DFT results

| compound | space group | functional | result | measured |
|---|---|---|---|---|
| MgNi9Sb2 | P4/mmm | r2SCAN | elastic constant (C11) 268 GPa; elastic constant (C12) 123 GPa; elastic constant (C13) 133 GPa; elastic constant (C33) 240 GPa; elastic constant (C44) 105 GPa; elastic constant (C66) 100 GPa | - |
| IrNi2Sc3 | P-3m1 | r2SCAN | states at Fermi level with spin-orbit coupling 0.58 per eV per atom; cohesive energy with spin-orbit coupling 5.29 eV/atom | - |
| Ge2Pd8Sn | Immm | r2SCAN | electrons per atom (filled shells, Pd 4d) 9.3; band centre from the Fermi level (filled shells, Pd 4d) -3.08 eV; electrons per atom (filled shells, Sn 5s) 1.3; band centre from the Fermi level (filled shells, Sn 5s) -8.26 eV; electrons per atom (filled shells, Sn 5p) 2.5; band centre from the Fermi level (filled shells, Sn 5p) -4.30 eV | - |
| CaMo3(BO3)4 | C2 | r2SCAN+U | magnetisation 0.43 T | - |
| As3Ca7N2 | Cmmm | r2SCAN+rVV10 | colour CIELAB (L*) 54; colour CIELAB (a*) -1; colour CIELAB (b*) -11; colour CIELAB (C*) 11 | - |
| C19H16FN3O | P-1 | r2SCAN+rVV10 shifted to the HSE06 gap | refractive index at long wavelengths 1.87; electronic permittivity 3.50; refractive index at 589 nm 1.98; birefringence at long wavelengths 0.596; birefringence at 589 nm 0.780; onset of direct absorption at 1 per μm 3.39 eV | - |
| AmZrF6 | Cmme | r2SCAN | electron density of states mass 13 m_e; effective density of conduction states at 300 K 1.1e+21 per cm³; distance to the next conduction band of its spin 0.00 eV; distance to the conduction bottom of the other spin 0.02 eV; hole density of states mass 31 m_e; effective density of valence states at 300 K 4.4e+21 per cm³ | - |
| Al2Au3Ga | P21/m | r2SCAN | states at Fermi level with spin-orbit coupling 0.24 per eV per atom | - |
| CoTeTi3 | P21/m | r2SCAN | site moments (Co) -0.14 μB | - |
| Nb6RhTa5 | Cmmm | r2SCAN | absorption of a small sphere in water (400 to 700 nm) 14 μm²/μm³; absorption of a small sphere in water (700 to 1350 nm) 3.3 μm²/μm³ | - |
| K2S3U | C2/m | r2SCAN+rVV10 | band centre from the Fermi level (filled shells, S 3p) -2.95 eV | - |
| Al12Ti | Im-3 | r2SCAN | volume 16.9 Å³/atom | - |
| ScIr3Si7 | R-3c | r2SCAN | states at the Fermi level 0.037 per eV per atom | - |
| Pb3Sb2Te2S4 | R-3m | r2SCAN + spin-orbit coupling | valence spin splitting 0.00 meV; valence spin splitting coefficient α 0.00 eV Å; conduction spin splitting 0.00 meV; conduction spin splitting coefficient α 0.00 eV Å | - |
| FeMn2Nb3 | P4/mmm | r2SCAN | shear modulus 85.4 GPa; Young's modulus 226 GPa; Poisson ratio 0.32; density 8.60 g/cm³; hydrostatic bulk modulus 212 GPa; universal anisotropy index 0.40 | - |
| ZrTiCSe | P63mc | r2SCAN | reflectance (450 nm) 32 %; reflectance (550 nm) 40 %; reflectance (633 nm) 45 %; reflectance (650 nm) 47 % | - |
| Cl6KRbU | P-31c | r2SCAN+U | electron density of states mass 21 m_e; effective density of conduction states at 300 K 2.4e+21 per cm³; distance to the next conduction band of its spin 0.00 eV; distance to the conduction bottom of the other spin 0.90 eV; hole density of states mass 18 m_e; effective density of valence states at 300 K 2e+21 per cm³ | - |
| Bi3PtSn | C2/m | r2SCAN+rVV10 | states at the Fermi level per eV per atom of its element (Pt 5d) 0.13; states at the Fermi level per eV per atom of its element (Sn 5s) 0.041; states at the Fermi level per eV per atom of its element (Sn 5p) 0.30; states at the Fermi level per eV per atom of its element (Bi 6s) 0.023; states at the Fermi level per eV per atom of its element (Bi 6p) 0.28 | - |
| Li4CuOsO6 | C2 | r2SCAN | cohesive energy with spin-orbit coupling 4.57 eV/atom | - |
| NaBrO4·H2O | C2/c | r2SCAN | formation energy -0.58 eV/atom | - |
| BaCa2Zn6 | P6/mmm | r2SCAN | shear modulus 15.1 GPa; Young's modulus 40.0 GPa; Poisson ratio 0.32; density 4.72 g/cm³; hydrostatic bulk modulus 33.8 GPa; universal anisotropy index 1.0 | - |
| InO8Pd6 | Fm-3m | r2SCAN | permittivity at 633 nm (ε1) 12; permittivity at 633 nm (ε2) 2.3 | - |
| CNb10Si6 | P-31m | r2SCAN | electrons per atom (filled shells, Nb 4d) 4.3; band centre from the Fermi level (filled shells, Nb 4d) -2.89 eV; electrons per atom (filled shells, Si 3p) 2.8; band centre from the Fermi level (filled shells, Si 3p) -3.77 eV; electrons per atom (filled shells, C 2p) 3.2; band centre from the Fermi level (filled shells, C 2p) -4.36 eV | - |
| LaCu5 | F-43m | r2SCAN | formation energy -0.09 eV/atom | LaCu5 (P6/mmm): formation enthalpy = -75.7 kJ/mol (298 K) |
| Hg2Rb2STe2 | C2/m | r2SCAN+rVV10 | volume 34.7 Å³/atom | - |
| CaO8V3 | C2/m | r2SCAN+U | elastic constant (C11) 93.4 GPa; elastic constant (C12) 54.7 GPa; elastic constant (C13) 33.8 GPa; elastic constant (C22) 198 GPa; elastic constant (C23) 63.1 GPa; elastic constant (C33) 108 GPa | - |
| CsNdS2 | R-3m | r2SCAN+rVV10 | mean Bader basin volume (Cs) 36.5 Å³; mean Bader basin volume (Nd) 19.4 Å³; mean Bader basin volume (S) 33.8 Å³ | - |
| Ba4Ca4Sr3 | C2/m | r2SCAN | formation energy 0.02 eV/atom | - |
| BaSeSrTe | R3m | r2SCAN+rVV10 | volume 36.5 Å³/atom | - |
| Hf2Ga3 | Fdd2 | r2SCAN | electrons per atom (filled shells, Hf 5d) 3.1; band centre from the Fermi level (filled shells, Hf 5d) -2.05 eV; electrons per atom (filled shells, Ga 4s) 1.0; band centre from the Fermi level (filled shells, Ga 4s) -6.90 eV; electrons per atom (filled shells, Ga 4p) 2.2; band centre from the Fermi level (filled shells, Ga 4p) -3.51 eV | - |
| LiBrF4 | I-4 | r2SCAN | distance to the next valence band 1.48 eV | - |
| Al2La2Zn | C2/m | r2SCAN | bulk over shear modulus 1.74; longitudinal sound speed 4.25 km/s; transverse sound speed 2.43 km/s; mean sound speed 2.70 km/s; Debye temperature 272 K; minimum lattice thermal conductivity 0.58 W/(m K) | - |